Simulation summary

## Fe5SiB2 (space group I4/mcm), (105) surface
r2SCAN meta-GGA results
surface energy: 2.5 J/m²

## Fe6GaAl5 (space group Cmmm)
r2SCAN+DMFT at 600 K with a fixed double counting results
daylight transmittance of a metal's 10 nm film by DMFT: 30 %
paramagnet's gap in DMFT's optics: 0.0 eV
weight of the conductivity under 0.5 eV by DMFT, as a share of the bands': 53 %
absorption coefficient at 5000 nm by DMFT: 31.2 per μm
reflectance at 5000 nm by DMFT: 86 %
solar absorptance of a flat surface by DMFT: 44 %